We ran DFT-r2SCAN on Zr₂InN (R3̄m) and found that its principal component of the electric field gradient at the zirconium site is 2.55 ×10²¹ V/m², its (Vxx − Vyy)/Vzz at the Zr site is 0.00, its magnitude of e²qQ/h at the Zr site is 10.9 MHz, its highest ν_NQR(Zr) is 3.26 MHz, its principal component of the electric field gradient at the indium site is -26.6 ×10²¹ V/m² and its (Vxx − Vyy)/Vzz at the In site is 0.00.
When HfNbGaC (P3̄m1) is calculated with DFT-r2SCAN, the principal component of the electric field gradient at the hafnium site is 10.7 ×10²¹ V/m², the (Vxx − Vyy)/Vzz at the Hf site is 0.00, the magnitude of e²qQ/h at the Hf site is 869 MHz, the highest ν_NQR(Hf) is 186 MHz, the principal component of the electric field gradient at the niobium site is 0.42 ×10²¹ V/m² and the (Vxx − Vyy)/Vzz at the Nb site is 0.00.
We ran DFT-r2SCAN on CuAu₅Ge (C2/c) and found that its principal component of the electric field gradient at the copper site is -2.12 ×10²¹ V/m², its (Vxx − Vyy)/Vzz at the Cu site is 0.50, its magnitude of e²qQ/h at the Cu site is 11.3 MHz, its highest ν_NQR(Cu) is 5.89 MHz, its principal component of the electric field gradient at the germanium site is -7.30 ×10²¹ V/m² and its (Vxx − Vyy)/Vzz at the Ge site is 0.20.
When CrMnFe₂N (P4/mmm) is calculated with DFT-r2SCAN, the principal component of the electric field gradient at the chromium site is -6.95 ×10²¹ V/m², the (Vxx − Vyy)/Vzz at the Cr site is 0.00, the magnitude of e²qQ/h at the Cr site is 25.2 MHz, the highest ν_NQR(Cr) is 12.6 MHz, the principal component of the electric field gradient at the manganese site is -2.57 ×10²¹ V/m² and the (Vxx − Vyy)/Vzz at the Mn site is 0.00.